{"formula": "GeSi2", "sg": "#164", "case": "-1.5% biaxial strain in the (0001) plane", "xc": "r2SCAN", "strain normal to the (0001) plane [%]": 0.578}
{"formula": "Al4PAs3", "sg": "R3m", "case": "+2% biaxial strain in the (0001) plane", "xc": "r2SCAN", "strain normal to the (0001) plane [%]": -0.938}
{"formula": "In5AlAs2Sb4", "sg": "P3m1", "case": "-1% biaxial strain in the (0001) plane", "xc": "r2SCAN", "strain normal to the (0001) plane [%]": 0.578}
{"formula": "GeSi5C5Sn", "sg": "#156", "case": "+1.6% biaxial strain in the (0001) plane", "xc": "r2SCAN", "strain normal to the (0001) plane [%]": -0.643}
{"formula": "Sr2AsCl", "sg": "R-3m", "case": "+1% biaxial strain in the (0001) plane", "xc": "r2SCAN", "strain normal to the (0001) plane [%]": -0.913}
{"formula": "ordered AlAs0.2Sb0.8", "sg": "#160", "case": "-2.4% biaxial strain in the (0001) plane", "xc": "r2SCAN", "strain normal to the (0001) plane [%]": 1.271}
{"formula": "Al5P2As2Bi", "sg": "#160", "case": "-0.5% biaxial strain in the (0001) plane", "xc": "r2SCAN", "strain normal to the (0001) plane [%]": 0.253}
{"formula": "Na2CaGeCl6", "sg": "#146", "case": "-1.5% biaxial strain in the (0001) plane", "xc": "r2SCAN", "strain normal to the (0001) plane [%]": 1.720}
{"formula": "Ge6SSeTe4", "sg": "#156", "case": "-3% biaxial strain in the (0001) plane", "xc": "r²SCAN+rVV10", "strain normal to the (0001) plane [%]": 4.407}
{"formula": "ordered Ge0.3Si0.7", "sg": "#160", "case": "-0.75% biaxial strain in the (0001) plane", "xc": "HSE06", "strain normal to the (0001) plane [%]": 0.299}
{"formula": "HfSeH2", "sg": "#166", "case": "-1% biaxial strain in the (0001) plane", "xc": "HSE06+D3", "strain normal to the (0001) plane [%]": 0.282}
{"formula": "SnC", "sg": "#156", "case": "+0.8% biaxial strain in the (0001) plane", "xc": "r2SCAN", "strain normal to the (0001) plane [%]": -0.276}
{"formula": "ordered In0.4Al0.6As0.4Sb0.6", "sg": "#160", "case": "-1.5% biaxial strain in the (0001) plane", "xc": "HSE06", "strain normal to the (0001) plane [%]": 0.819}
{"formula": "Zn3MoO6", "sg": "R3", "case": "+1% biaxial strain in the (0001) plane", "xc": "r2SCAN", "strain normal to the (0001) plane [%]": -0.118}
{"formula": "MgCd3S2Se2", "sg": "R3m", "case": "+1% biaxial strain in the (0001) plane", "xc": "HSE06", "strain normal to the (0001) plane [%]": -0.787}
{"formula": "wurtzite BP", "sg": "P63mc", "case": "-1% biaxial strain in the (0001) plane", "xc": "r2SCAN", "strain normal to the (0001) plane [%]": 0.088}
{"formula": "TiF", "sg": "#166", "case": "-2% biaxial strain in the (0001) plane", "xc": "r²SCAN+D3(BJ)", "strain normal to the (0001) plane [%]": 1.466}
{"formula": "Al2B3N5", "sg": "#160", "case": "-2.25% biaxial strain in the (0001) plane", "xc": "r2SCAN", "strain normal to the (0001) plane [%]": 0.533}
{"formula": "ordered InP0.5As0.5", "sg": "#160", "case": "+3% biaxial strain in the (0001) plane", "xc": "r2SCAN", "strain normal to the (0001) plane [%]": -1.664}
{"formula": "BaCrF6", "sg": "#166", "case": "-1% biaxial strain in the (0001) plane", "xc": "r2SCAN", "strain normal to the (0001) plane [%]": 0.516}
{"formula": "ordered Mg0.4Hg0.6Se0.6Te0.4", "sg": "#160", "case": "-1.5% biaxial strain in the (0001) plane", "xc": "r2SCAN", "strain normal to the (0001) plane [%]": 1.298}
{"formula": "TiZrTaSe6", "sg": "P3m1", "case": "+1.5% biaxial strain in the (0001) plane", "xc": "r²SCAN+rVV10", "strain normal to the (0001) plane [%]": -0.748}
{"formula": "ordered Mg0.5Cd0.5S0.5Se0.5", "sg": "#156", "case": "+1% biaxial strain in the (0001) plane", "xc": "r2SCAN", "strain normal to the (0001) plane [%]": -0.929}
{"formula": "ordered In0.5Al0.5P0.5As0.5", "sg": "#160", "case": "+1% biaxial strain in the (0001) plane", "xc": "r2SCAN", "strain normal to the (0001) plane [%]": -0.522}